At the r²SCAN+rVV10 level, the reaction Si-H* + SiH(NMe2)3 → Si-SiH(NMe2)2* + HNMe2 (ligand exchange on a hydrogen-ended surface) on H-terminated Si0.5Ge0.5(100)-(2×1) with one H per dimer atom (periodic surface cell, 1.22 nm²) (remark: not checked against measurements; one random arrangement of the alloy) shows an adsorption energy prior to reaction, negative for binding of -0.58 eV, an energy of reaction between isolated reactants and isolated products of 0.12 eV and a reaction energy ΔE, separated reactants → adsorbed products (before desorption) of 0.26 eV.
At the HSE06-D3(BJ)//r²SCAN+rVV10 level, the reaction O-Ru(EtCp)* + N2H4 → O-Ru(NHNH2)* + EtCpH (co-reactant's ligand exchange; following O-H* + Ru(EtCp)(dmpd) → O-Ru(EtCp)* + Hdmpd; the grafted Ru is bonded to one O and one OH of the surface; dmpd = 2,4-dimethylpentadienyl) on α-cristobalite SiO2(101) with 4.9 single silanols per nm² (1.63 nm² cell) (remark: not checked against measurements; the reference surface relaxed to a lower form) shows an adsorption energy prior to reaction, negative for binding of -1.44 eV, an energy of reaction between isolated reactants and isolated products of 2.31 eV, an E_rxn at the most stable site found (separated products vs. separated reactants) of 1.93 eV, a reaction energy ΔE, separated reactants → adsorbed products (before desorption) of -0.06 eV and a desorption energy of the gaseous product of 2.37 eV.
According to RPBE//r²SCAN+rVV10, the reaction PH3(g) → PH2* + H* (dissociative adsorption) at the two atoms of the upper terrace's last dimer (bare Si and bare Si) on clean 2×1-reconstructed Si(001) surface containing rebonded SB steps (periodic surface cell, 4.73 nm²) (remark: not checked against measurements; a bare dimer is flat rather than buckled in some state; the steps were kept buckled, though a level form with spins is lower in some methods) has an adsorption energy prior to reaction, negative for binding of -0.74 eV.